Q: What does r2SCAN meta-GGA give for a neutral B interstitial in NbMo7 (R-3m) (32-atom cell)?
A: The mean density of states in a window of roughly ±0.4 eV centred on EF is 0.554 states/eV per atom.

Task: estimate the r2SCAN meta-GGA result for the Ta(Mo) defect in Sn2Mo2S7Te (Cm, #8) (substituted fraction x = 1/6).
Answer: mean density of states in a window of roughly ±0.4 eV centred on EF 0.365 states/eV per atom

Task: estimate the DFT (PBEsol) result for the In(Ag) defect (6-fold site) in Zr3Ag3S8 (R-3m, #166) (substituted fraction x = 1/6).
Answer: mean density of states in a window of roughly ±0.4 eV centred on EF 0.131 states/eV per atom

Q: What does r2SCAN meta-GGA give for the Mg(Al) defect in B20 PtAl (P213, #198) (6.25% Mg-doped)?
A: The mean density of states in a window of roughly ±0.4 eV centred on EF is 0.269 states/eV per atom.

Q: What does v2-sregTM give for TaPt2S3Se3 (P3m1, #156)?
A: The mean density of states in a window of roughly ±0.4 eV centred on EF is 0.243 states/eV per atom.

Q: What does HSE06 hybrid DFT give for a neutral La vacancy (next to 2 N) in La4NP2Bi (Cmcm) (32-atom cell)?
A: The mean density of states in a window of roughly ±0.4 eV centred on EF is 0.140 states/eV per atom.

Task: estimate the HSE06 hybrid DFT result for the Zn(V) defect in L10 VIr (substituted fraction x = 1/16).
Answer: mean density of states in a window of roughly ±0.4 eV centred on EF 0.687 states/eV per atom

Q: What does HSE03 give for NiSn4Sb5 (Fmmm, #69)?
A: The mean density of states in a window of roughly ±0.4 eV centred on EF is 0.476 states/eV per atom.

Task: estimate the HSE06 hybrid DFT result for a neutral U vacancy in URuB4 (Cmmm) (24-atom cell).
Answer: mean density of states in a window of roughly ±0.4 eV centred on EF 0.208 states/eV per atom, spin polarization near the Fermi level 13.85 %, net spin magnetic moment per cell 4.669 μB and largest atomic spin magnetic moment 1.597 μB

Q: What does DFT-LDA give for the N(i) (q = 0) defect in Zn2Ga (I4/mmm, #139) (periodic cell with 27 atoms)?
A: The mean density of states in a window of roughly ±0.4 eV centred on EF is 0.271 states/eV per atom.

Q: What does optPBE-vdW give for Fe4CoAl (P4/mmm, #123)?
A: The mean density of states in a window of roughly ±0.4 eV centred on EF is 0.905 states/eV per atom, the spin polarization near the Fermi level is -35.48 % and the largest atomic spin magnetic moment is 2.602 μB.

Task: estimate the HSE06 hybrid DFT result for Hf substituting for Cr in C15 NbCr2 (Fd-3m) (6.25% Hf).
Answer: mean density of states in a window of roughly ±0.4 eV centred on EF 0.564 states/eV per atom

Task: estimate the r2SCAN meta-GGA result for Cu substituting for Ga (site 3 of 5) in Ba2Ga7Sn (C222) (1 in 21).
Answer: mean density of states in a window of roughly ±0.4 eV centred on EF 0.250 states/eV per atom

Q: What does DFT (PBEsol) give for Al substituting for Fe in FePd2Ni5 (Pbam) (1 in 4)?
A: The mean density of states in a window of roughly ±0.4 eV centred on EF is 1.203 states/eV per atom, the spin polarization near the Fermi level is -51.57 %, the net spin magnetic moment per cell is 22.85 μB and the largest atomic spin magnetic moment is 2.973 μB.

Task: estimate the optB86b-vdW result for a neutral P-on-As antisite (site 1 of 3) in InAl5P3As3 (P3m1) (36-atom cell).
Answer: mean density of states in a window of roughly ±0.4 eV centred on EF 0.252 states/eV per atom

Task: estimate the optPBE-vdW result for the Cl(F) defect (6-fold site) in Cs2RbTiF6 (I4/m, #87) (substituted fraction x = 1/18).
Answer: mean density of states in a window of roughly ±0.4 eV centred on EF 0.360 states/eV per atom, spin polarization near the Fermi level 97.89 %, net spin magnetic moment per cell 2.996 μB and largest atomic spin magnetic moment 0.913 μB

Task: estimate the r2SCAN meta-GGA result for LaGa2 (P6/mmm, #191).
Answer: mean density of states in a window of roughly ±0.4 eV centred on EF 0.495 states/eV per atom, modulus of rigidity (Hill average) 57.96 GPa, E_Hill 137.5 GPa, stiffness matrix element C11 166.7 GPa, stiffness matrix element C12 39.26 GPa and stiffness matrix element C13 34.56 GPa

Task: estimate the vdW-DF3-opt1 result for CoPdSi (P4/nmm, #129).
Answer: mean density of states in a window of roughly ±0.4 eV centred on EF 0.858 states/eV per atom

Q: What does v2-sregTM give for the Pd(Ir) defect in IrAl3 (P63/mmc, #194) (5.56% Pd-doped)?
A: The mean density of states in a window of roughly ±0.4 eV centred on EF is 0.225 states/eV per atom.

Task: estimate the HSE06 hybrid DFT result for Mn2Pd4InSn (R-3m, #166).
Answer: mean density of states in a window of roughly ±0.4 eV centred on EF 0.281 states/eV per atom, spin polarization near the Fermi level -15.00 % and largest atomic spin magnetic moment 4.455 μB

Q: What does DFT (PBEsol) give for the v(W) (q = 0) defect (site 2 of 2) in W2TiVO8 (Pmm2, #25) (periodic cell with 24 atoms)?
A: The mean density of states in a window of roughly ±0.4 eV centred on EF is 0.288 states/eV per atom, the spin polarization near the Fermi level is 20.18 %, the net spin magnetic moment per cell is 2.749 μB and the largest atomic spin magnetic moment is 0.653 μB.

Q: What does DFT-LDA give for the v(Co) (q = 0) defect (site 3 of 3) in V2Co3NiSi6 (R3m, #160) (periodic cell with 36 atoms)?
A: The mean density of states in a window of roughly ±0.4 eV centred on EF is 0.507 states/eV per atom.

Q: What does r2SCAN meta-GGA give for the Mn(Pd) defect in cubic palladium diselenide (substituted fraction x = 1/8)?
A: The mean density of states in a window of roughly ±0.4 eV centred on EF is 0.568 states/eV per atom.

Q: What does HSE06 hybrid DFT give for Ta5Mo3 (C2/m)?
A: The mean density of states in a window of roughly ±0.4 eV centred on EF is 0.638 states/eV per atom.

Task: estimate the HSE06 hybrid DFT result for ZrPd6Bi (P4/mmm, #123).
Answer: mean density of states in a window of roughly ±0.4 eV centred on EF 0.325 states/eV per atom

Task: estimate the LAK result for Sn3Si5 (P3m1, #156).
Answer: mean density of states in a window of roughly ±0.4 eV centred on EF 0.166 states/eV per atom

Q: What does vdW-DF3-opt1 give for the Rh(Pd) (q = 0) defect in RhPd2Cu5 (I4/mmm, #139) (periodic cell with 32 atoms)?
A: The mean density of states in a window of roughly ±0.4 eV centred on EF is 0.969 states/eV per atom.

Q: What does SG4 give for Nb2C (P-3m1)?
A: The mean density of states in a window of roughly ±0.4 eV centred on EF is 0.527 states/eV per atom.

Task: estimate the N12 result for Hf3Pd3Bi2Sb (P-6, #174).
Answer: mean density of states in a window of roughly ±0.4 eV centred on EF 0.625 states/eV per atom

Q: What does r2SCAN meta-GGA give for a neutral Cu vacancy (site 3 of 3) in Mg2Cu5Ga4 (Fmmm) (33-atom cell)?
A: The mean density of states in a window of roughly ±0.4 eV centred on EF is 0.267 states/eV per atom.

Task: estimate the rev-vdW-DF2 result for the Sn(In) defect in Pd3In (Pm-3m, #221) (substituted fraction x = 1/8).
Answer: mean density of states in a window of roughly ±0.4 eV centred on EF 0.737 states/eV per atom

Q: What does optB86b-vdW give for the B(Ni) (q = 0) defect in Ni6BSn2 (Fm-3m, #225) (periodic cell with 36 atoms)?
A: The mean density of states in a window of roughly ±0.4 eV centred on EF is 0.568 states/eV per atom.